Simulation summary

With r2SCAN ΔSCF on r2SCAN+rVV10 geometries, we obtain for a surface Al atom (bonded to 3 O, and to F of the adsorbate; 0.3 Å above the adsorbate-free surface's top heavy atom) beside intact adsorbed WF6 on pristine α-Al2O3(0001) (coverage 0.73 per nm²) (remark: its lab check passed, but had no case like this; partly dissociated, with a bond stretched by over 18%; at best metastable, as a reacted form is lower; a bond of the surface opens) a core-level Al 2p3/2 binding-energy shift (relative to the substrate's own line) of 0.14 eV, an initial-state part of the Al 2p3/2 shift (relative to the substrate's own line) of -0.35 eV and a final-state (screening) part of the Al 2p3/2 shift (relative to the substrate's own line) of 0.49 eV. Calculations on an Al atom (in AlBr2; bonded to 2 Br, and to 3 N of the surface) of the adsorbed product of the step N-H* + AlBr3 → N-AlBr2* + HBr on AlN(10-10), with one NH2 on each top Al and one H on each top N (coverage 1.08 per nm²) with HSE06 ΔSCF on r2SCAN+rVV10 geometries (remark: its lab check passed, but had no case like this; the product may have lower forms) yield a core-level Al 2p3/2 binding-energy shift (relative to the substrate's own line) of 1.25 eV. Calculations on a surface Al atom (bonded to 6 Ni and 2 Al, and to N of the adsorbate; 0.3 Å above the adsorbate-free surface's top heavy atom; one of 2 alike) beside intact adsorbed Al(NMe2)3 on bare NiAl(110) (coverage 1.08 per nm²) with r2SCAN ΔSCF on r2SCAN+rVV10 geometries (remark: its lab check passed, but had no case like this) yield a core-level Al 2p3/2 binding-energy shift (relative to the substrate's own line) of 0.28 eV, an initial-state part of the Al 2p3/2 shift (relative to the substrate's own line) of 0.34 eV and a final-state (screening) part of the Al 2p3/2 shift (relative to the substrate's own line) of -0.06 eV. With r2SCAN ΔSCF on r2SCAN+rVV10 geometries, we obtain for a surface Al atom (bonded to 6 Ru and 3 Al, and to C and Co of the adsorbate; 0.1 Å below the adsorbate-free surface's top heavy atom) beside intact adsorbed dicobalt hexacarbonyl tert-butylacetylene on bare RuAl(110) surface (coverage 1.00 per nm²) (remark: its lab check passed, but had no case like this; at best metastable, as a reacted form is lower) a core-level Al 2p3/2 binding-energy shift (relative to the substrate's own line) of 0.39 eV, an initial-state part of the Al 2p3/2 shift (relative to the substrate's own line) of 0.47 eV and a final-state (screening) part of the Al 2p3/2 shift (relative to the substrate's own line) of -0.08 eV. With r2SCAN ΔSCF on r2SCAN+rVV10 geometries, we obtain for an Al atom (bonded to 2 C, and to O of the surface) of intact adsorbed AlMe3 on dried amorphous SiO2, with strained, exposed Si and 1.4 free OH per nm² (coverage 0.69 per nm²) (remark: not checked against measurements; one small patch, and a learned potential made the glass; the surface is metastable, as it has a lower form; partly dissociated, with a bond stretched by over 18%; at best metastable, as a reacted form is lower) a core-level Al 2p3/2 binding-energy shift (relative to Al bonded to 3 C in gaseous AlMe3) of 0.91 eV, an initial-state part of the Al 2p3/2 shift (relative to Al bonded to 3 C in gaseous AlMe3) of 1.68 eV and a final-state (screening) part of the Al 2p3/2 shift (relative to Al bonded to 3 C in gaseous AlMe3) of -0.77 eV.